At the DFT-LDA level, Zr2S3 in C2/m (-2.25% strain applied along the [100] axis) shows a reflectance at 589 nm of 28.33 %, a refractive index at 589 nm of 1.900, an extinction coefficient at 589 nm of 1.481, a refractive index at 193 nm of 2.139 and an extinction coefficient at 193 nm of 2.046. At the BEEF-vdW level, Hf3Au5 in P4/mmm (same cell size and shape as Ti3Au5) shows a reflectance at 589 nm of 48.10 %, a refractive index at 589 nm of 3.364, an extinction coefficient at 589 nm of 2.623, a refractive index at 193 nm of 1.812 and an extinction coefficient at 193 nm of 2.502. According to DFT (PBEsol), Cu7Si2 in P-3m1 (P = 6 GPa) has a reflectance at 589 nm of 46.76 %, a refractive index at 589 nm of 2.351, an extinction coefficient at 589 nm of 2.537, a refractive index at 193 nm of 1.545 and an extinction coefficient at 193 nm of 2.035. According to DFT (PBEsol), Ba2LiAg3Al4 in P-4m2 has a reflectance at 589 nm of 61.15 %, a refractive index at 589 nm of 1.688, an extinction coefficient at 589 nm of 3.186, a refractive index at 193 nm of 0.782 and an extinction coefficient at 193 nm of 1.581. According to r2SCAN meta-GGA, TaCo3 in P63/mmc has a reflectance at 589 nm of 61.05 %, a refractive index at 589 nm of 4.859, an extinction coefficient at 589 nm of 3.946, a refractive index at 193 nm of 1.356 and an extinction coefficient at 193 nm of 2.717. According to DFT (PBEsol), Hf3In2 in R-3m (at 0.5 GPa) has a reflectance at 589 nm of 51.03 %, a refractive index at 589 nm of 3.481, an extinction coefficient at 589 nm of 2.890, a refractive index at 193 nm of 1.311 and an extinction coefficient at 193 nm of 2.252. At the DFT (PBEsol) level, Lu2Mo2C3 in C2/m (+1.5% equibiaxial strain in (001), other strain components zero) shows a reflectance at 589 nm of 48.10 %, a refractive index at 589 nm of 3.306, an extinction coefficient at 589 nm of 2.634, a refractive index at 193 nm of 2.006 and an extinction coefficient at 193 nm of 2.147. According to OFR2, IrRh2Pt12 in I4/m (P = 20 GPa) has a reflectance at 589 nm of 78.71 %, an extinction coefficient at 589 nm of 5.456, a refractive index at 193 nm of 1.027 and an extinction coefficient at 193 nm of 1.490. At the r2SCAN meta-GGA level, hexagonal hafnium diboride shows a reflectance at 589 nm of 52.36 % and a refractive index at 589 nm of 3.575. At the DFT (PBEsol) level, KNaZnCdBiSb in P3m1 shows a reflectance at 589 nm of 47.63 %, a refractive index at 589 nm of 4.471, an extinction coefficient at 589 nm of 2.053, a refractive index at 193 nm of 0.772 and an extinction coefficient at 193 nm of 1.751. According to HSE06 hybrid DFT, KNaLiAu3P2 in R3m (remark: doubtful) has a reflectance at 589 nm of 43.60 % and an extinction coefficient at 589 nm of 2.290. According to DFT (PBEsol), Nb7Pb in I4/mmm has a reflectance at 589 nm of 59.17 %, a refractive index at 589 nm of 3.022, an extinction coefficient at 589 nm of 3.665, a refractive index at 193 nm of 1.071 and an extinction coefficient at 193 nm of 2.628.